DFT results

1. c-boron nitride, H_i-v_B associate, charge +1, spin 3/2, about C3v symmetry, nucleus: B with 4 N at 1.53 to 1.57 Å, 1.53 Å from the atom with the most spin, mean of 6 alike: hybrid DFT (HSE06) (remark: a state with opposed spins is lower; not HSE06's ground state; in a test radical the isotropic part was over 25% off the all-electron value) isotropic ¹¹B hyperfine coupling constant -7.11 MHz, A_dip(¹¹B) (A∥ = A_iso + 2A_dip) 1.05 MHz